Computed values

Au₄In₄Bi₃Sb [Cm], neutral Va(Au) (next to 4 Bi, 3 In and 1 Sb), 36-atom supercell by GGA-PBEsol -> near-Fermi-level density of states (DOS, window half-width ≈ 0.4 eV) 0.436 states/eV per atom
Mo₂WAl₃O₁₂ [C2/m] by rMS-RPBEl (remark: doubtful: the cells may differ in a second way, such as a distortion that only some of them made, so their differences needn't come from the stated change) -> near-Fermi-level density of states (DOS, window half-width ≈ 0.4 eV) 0.155 states/eV per atom
YBi₃C₆N₁₂ [R3] by HSE06 hybrid DFT -> energy relative to the composition-weighted average of Y₂C₃N₆ and Bi₂C₃N₆ in their R3̄c forms -1.313 meV/atom
CaPtPdIn (110) surface [F4̄3m], 7.1 Å thick film by r2SCAN-L -> workfunction 3.35 eV